At the PBEsol ΔSCF on r2SCAN+rVV10 geometries level, a Si atom (bonded to 3 O and C, and to O of the surface) of intact adsorbed Si(nPr)(OMe)3 on hydroxylated anatase TiO2(001), with 4.7 terminal OH per nm² (coverage 0.78 per nm²) (remark: not checked against measurements; the real surface's full reconstruction is left out) shows a core-level Si 2p3/2 binding-energy shift (relative to Si bonded to 3 O and C in gaseous Si(nPr)(OMe)3) of 0.16 eV.

According to RPBE on r2SCAN geometries, Al_Ti at the unstable stacking fault along the 1/3[-12-10] slip path on (10-10) in Ti [P6_3/mmc, no. 194] (remark: not checked against measurements) has a segregation energy (on the site nearest the fault plane, negative if bound) of 0.229 eV and a segregation energy (on the lowest site near the fault, negative if bound) of -0.057 eV.